Calculated properties

When MoHfN2 (P-6m2, No. 187) is calculated with PET-OMat-S (machine-learned potential), the shear modulus (Hill average) is 73.30 GPa, the Young's modulus (Hill average) is 200.3 GPa, the Poisson's ratio (Hill average) is 0.366, the longitudinal speed of sound in a polycrystal is 5.911 km/s, the transverse speed of sound in a polycrystal is 2.715 km/s and the elastic Debye temperature is 391.1 K.

We ran SevenNet-0 (machine-learned potential) on NiRuSi4 (P4/mmm, No. 123) and found that its shear modulus (Hill average) is 13.51 GPa, its Young's modulus (Hill average) is 39.27 GPa, its elastic constant C11 is 141.7 GPa, its elastic constant C12 is 126.7 GPa, its elastic constant C13 is 144.5 GPa and its elastic constant C33 is 202.1 GPa.